First-principles data

formula & symmetry & case & experiment & method & remark & result \\
\hline
WScC2 & Fd-3m & - & - & DFT (r2SCAN) & - & shear elastic modulus 202 GPa; Young's modulus of elasticity 485 GPa \\
BaPt2In2 & I4/mmm & - & - & DFT (r2SCAN) & - & ρ_calc 10.36 g/cm3; decomposition energy ΔEd (compound minus competing phases) 1 meV per atom; atomization energy per atom 4.43 eV atom⁻¹; DOS at EF 0.56 per eV per atom \\
NbGd3O7 & Cmcm & - & - & r²SCAN+rVV10 & - & ρ_calc 7.55 g/cm3; decomposition energy ΔEd (compound minus competing phases) -10 meV per atom; atomization energy per atom 7.21 eV atom⁻¹ \\
Sc2SbSe & P63/mmc & - & - & DFT (r2SCAN) & - & heat of formation -1.48 eV atom⁻¹ \\
CuTaO3 & R-3c & (10-10) surface & - & r²SCAN+U+rVV10 & - & ionization energy 5.51 eV \\
(01-11)-oriented CsNO2 surface & P3121 & - & - & DFT (r2SCAN) & - & surface energy γ 0.15 J m⁻² \\
Mn2Ta2SiP & Pmc21 & - & - & r²SCAN+rVV10 & - & magnetization M 0.00 μB/atom \\
(001)-oriented MoWZr surface & Imma & - & - & DFT (r2SCAN) & - & surface energy γ 3.07 J m⁻² \\
Ti2YLaS6 & P21/m & - & - & DFT (r2SCAN) & - & magnetization M 0.00 μB/atom \\
GeV2MoO10 & P-1 & - & - & r²SCAN+U & - & volume 14.7 A^3/atom \\
SnKRbCsBS5 & P-1 & - & - & r²SCAN+rVV10 & - & shear elastic modulus 8 GPa; Young's modulus of elasticity 22 GPa \\
CuF2 & Pnnm & - & CuF2 (P21/c): formation enthalpy -542.7 kJ/mol (298 K) & r²SCAN+rVV10 & - & heat of formation -1.83 eV atom⁻¹ \\
(10-11)-oriented Al2Hf5C3 surface & R-3m & - & - & DFT (r2SCAN) & - & surface energy γ 2.26 J m⁻² \\
Ir2TcW & P4/mmm & - & - & DFT (r2SCAN) & - & current spin polarisation (positive for majority spin) -15 %; minimum plasma frequency over all directions 6.05 eV; free-carrier plasma frequency along the direction where it is highest 6.77 eV; resistivity–MFP product 8.2 10⁻¹⁶ Ω m²; best-axis ρλ product 7.9 10⁻¹⁶ Ω m²; ρ × λ (worst-case axis) 8.4 10⁻¹⁶ Ω m² \\
Sc2AuAgO4 & P-6m2 & - & - & hybrid DFT (HSE06) & - & calculated minimum direct energy gap 3.03 eV; calculated Eg^SOC 2.45 eV \\
Ga3Li3As4O12 & P21212 & neutral vacant Ga site, in the gallium-rich limit & - & DFT (r2SCAN) & - & formation energy 6.39 eV \\
W8Sn2Se13S16 & P-1 & - & - & G0W0 with spin-orbit coupling & - & calculated band gap 1.11 eV \\
NpZrC2 & R-3m & - & - & DFT (r2SCAN) & - & magnetization M 0.00 μB/atom \\
MnMoNbZr3Ge3 & P212121 & - & - & DFT (r2SCAN) & - & magnetization M 0.00 μB/atom \\
ScCu4Al & F-43m & - & - & DFT-LDA & - & incompressibility 150 GPa \\
Ir2RuCsO6 & Cmcm & - & - & DFT (r2SCAN) & the magnetic order is undecided & magnetization M 0.15 μB/atom \\
SrPt4P6 & C2/c & - & - & DFT (r2SCAN) & - & incompressibility 154 GPa \\
Al2ZnCuLiSe2S3 & C2221 & P incorporated on the S sublattice & - & the study of a defect (r²SCAN, against HSE06's band edges, with one trapped carrier's self-interaction removed) & - & energy of formation of the defect with the Fermi energy at the gap centre, in the growth limit that favours it 0.01 eV \\
(211)-oriented A15 AuZr3 surface & - & - & - & DFT (r2SCAN) & - & WF 3.62 eV \\